First-principles data

We ran r²SCAN on Pb2Zn3Te5 [R3m, no. 160] (at 3 GPa) and found that its theoretical band gap Eg is 0.50 eV. When LiNbIrAl [F-43m, no. 216] is calculated with GGA-PBEsol (remark: doubtful: the gap is so narrow that the bands may be crossed or inverted), the theoretical band gap Eg is 0.02 eV. We ran HSE on TiW2NiSi4 [Pm, no. 6] and found that its theoretical band gap Eg is 0.00 eV. We ran CAM-B3LYP on calcium astatide (CaAt2) [P-3m1, no. 164] and found that its theoretical band gap Eg is 6.57 eV.